Compound  Theory  Remark  Result
crystal of WS$_2$ grown at anion share 0.6 and a temperature of 1100 °C, with niobium doping of 10^20.54 per cm³  VASP (PBEsol with hybrid band edges)  -  log₁₀(p/cm⁻³) 20.54; acceptor ionization energy 0.186 eV; thermodynamic supersaturation 0.114 eV
10% GaAs-alloyed GaP:Be (N_Be = 10^18.7 cm⁻³, T$_{growth}$ = 1000 °C, anion share = 0.6)  VASP (PBEsol with hybrid band edges)  -  log₁₀(p/cm⁻³) 18.69; thermodynamic supersaturation -0.407 eV
crystal of CdTe grown at anion share 0.2 and a temperature of 1000 °C, with phosphorus doping of 10^17.2 per cm³  Ours   (r²SCAN)  -  log₁₀(p/cm⁻³) 17.72; acceptor ionization energy 0.0498 eV; thermodynamic supersaturation -1.14 eV
Ge:Ga (N_Ga = 10^20.12 cm⁻³, T$_{growth}$ = 800 °C)  HSE (25% exact exchange in Si, 33% in Ge) defect energies in mass action  -  log₁₀(p/cm⁻³) 20.12; thermodynamic supersaturation -0.361 eV
4H-SiC crystal grown at 2100 °C (anion share 1) with Al incorporated at 10^20.1 cm⁻³  VASP (PBEsol with hybrid band edges)  -  log₁₀(p/cm⁻³) 17.71; log10 of the compensating charge density in cm⁻³ 17.7; thermodynamic supersaturation -0.106 eV
CuGaSe2, doped with 10^17.2 cm⁻³ Li, grown at 915 °C with anion share 1 and copper share 1  VASP (PBEsol with hybrid band edges)  -  log₁₀(p/cm⁻³) 18.51; log10 of the compensating charge density in cm⁻³ 20.48; thermodynamic supersaturation -1.11 eV
Si, doped with 10^19.4 cm⁻³ Ga, grown at 1200 °C with 10^−1.5 bar of hydrogen, annealed at 650 °C  VASP (PBEsol)  -  log₁₀(p/cm⁻³) 19.40; acceptor ionization energy 0.0362 eV; log10 of the solubility limit in cm⁻³ 20.35; thermodynamic supersaturation -0.336 eV
crystal of ZnTe grown at anion share 0.2 and a temperature of 600 °C, with phosphorus doping of 10^18 per cm³  VASP (PBEsol with hybrid band edges)  -  log₁₀(p/cm⁻³) 17.87; log10 of the compensating charge density in cm⁻³ 15.28; log10 of the solubility limit in cm⁻³ 18.33; thermodynamic supersaturation -0.110 eV
4H-SiC with aluminum and germanium doping concentrations of 10^17.1 and 10^16.2 cm^-3, respectively, grown at 1300 °C and anion share 0.8  Ours   (r²SCAN)  -  log₁₀(p/cm⁻³) 16.81; thermodynamic supersaturation -1.10 eV
BAs incorporating 15% BP and 10^18.65 beryllium atoms per cm³, grown at 900 °C with anion share 0.5 under a hydrogen pressure of 10^−2 bar and subsequently heat-treated at 900 °C  HSE (25% exact exchange, 33% in cubic BN) defect energies in mass action  -  log₁₀(p/cm⁻³) 18.51; log10 of the solubility limit in cm⁻³ 18.90; thermodynamic supersaturation -0.123 eV
CuGaSe$_2$–CuInSe$_2$ alloy (10% CuInSe$_2$) doped with Zn to 10^15.7 cm⁻³, grown at 550 °C, anion share 1, copper share 0.8 and a hydrogen partial pressure of 10^0 bar, with a post-growth anneal at 350 °C  VASP (PBEsol with hybrid band edges)  -  log₁₀(p/cm⁻³) 17.89; log10 of the compensating charge density in cm⁻³ 19.94; thermodynamic supersaturation -1.00 eV
Si co-doped with Ga (10^19.97 cm⁻³) and Sn (10^20.7 cm⁻³) and grown at 1200 °C  VASP (PBEsol)  -  log₁₀(p/cm⁻³) 19.97; log10 of the compensating charge density in cm⁻³ 14.79; log10 of the solubility limit in cm⁻³ 20.36; thermodynamic supersaturation 0.0509 eV
Cu2O, doped with 10^17.6 cm⁻³ Li, grown at 300 °C with anion share 1 and 10^−0.5 bar of hydrogen, annealed at 300 °C  VASP (PBEsol with hybrid band edges)  hydrogen from H2 or its compound with the anion, whichever gives it the lower chemical potential  log₁₀(p/cm⁻³) 17.00; log10 of the compensating charge density in cm⁻³ 15.45; thermodynamic supersaturation -0.158 eV
crystal of GaAs with zinc doping of 10^17.85 per cm³, thermally annealed at 400 °C following 720 °C growth at anion share 0.7 under hydrogen at 10^−1 bar  VASP (PBEsol with hybrid band edges)  -  log₁₀(p/cm⁻³) 17.78; log10 of the compensating charge density in cm⁻³ 14.95; log10 of the solubility limit in cm⁻³ 20.00; thermodynamic supersaturation -0.861 eV
silicon containing 10^18 boron atoms per cm³ as grown in a 10^0 bar hydrogen ambient at 720 °C  VASP (PBEsol with hybrid band edges)  -  log₁₀(p/cm⁻³) 17.95; log10 of the compensating charge density in cm⁻³ 12.91; log10 of the solubility limit in cm⁻³ 18.83; thermodynamic supersaturation -0.276 eV
crystal of GaP grown at anion share 0.35 and a temperature of 1000 °C, with beryllium doping of 10^17.25 per cm³  VASP (PBEsol)  -  log₁₀(p/cm⁻³) 17.22; log10 of the solubility limit in cm⁻³ 20.57; thermodynamic supersaturation -1.35 eV
crystal of SnS grown at anion share 1 and a temperature of 300 °C, with thallium doping of 10^18.75 per cm³  VASP (PBEsol with hybrid band edges)  -  log₁₀(p/cm⁻³) 18.77; thermodynamic supersaturation -0.311 eV
4H-SiC, doped with 10^19.5 cm⁻³ Ga and 10^20.7 cm⁻³ Ge, grown at 2200 °C with anion share 1  Ours   (r²SCAN)  -  log₁₀(p/cm⁻³) 18.56; log10 of the compensating charge density in cm⁻³ 14.51; thermodynamic supersaturation -0.172 eV
crystal of ZnTe grown at anion share 0.5 and a temperature of 400 °C, with phosphorus doping of 10^17 per cm³  VASP (PBEsol with hybrid band edges)  -  log₁₀(p/cm⁻³) 16.96; acceptor ionization energy 0.0447 eV; thermodynamic supersaturation 0.0401 eV
MoS2 with 30% WS2, doped with 10^20.7 cm⁻³ Nb, grown at 800 °C with anion share 0.75 and 10^−4 bar of hydrogen, annealed at 675 °C  Ours   (r²SCAN)  hydrogen from H2 or its compound with the anion, whichever gives it the lower chemical potential  log₁₀(p/cm⁻³) 20.70; acceptor ionization energy 0.102 eV; thermodynamic supersaturation 0.0355 eV
crystal of GaSb grown at anion share 0 and a temperature of 700 °C, with zinc doping of 10^18.5 per cm³  VASP (PBEsol)  -  log₁₀(p/cm⁻³) 19.74; acceptor ionization energy 0.0105 eV; thermodynamic supersaturation -0.660 eV
crystal of SnS grown at anion share 1 and a temperature of 340 °C, with sodium doping of 10^18.46 per cm³  Ours   (r²SCAN)  -  log₁₀(p/cm⁻³) 19.60; thermodynamic supersaturation -0.326 eV
GaAs (Be doping 10^15.5/cm³, N doping 10^17.5/cm³, growth temp. 600°C, anion share 0.5)  Ours   (r²SCAN)  -  log₁₀(p/cm⁻³) 15.50; thermodynamic supersaturation 1.08 eV
41% GaAs-alloyed GaP:Be (N_Be = 10^19.12 cm⁻³, T$_{growth}$ = 800 °C, anion share = 0.55)  VASP (PBEsol with hybrid band edges)  -  log₁₀(p/cm⁻³) 19.11; acceptor ionization energy 0.0314 eV; thermodynamic supersaturation -0.134 eV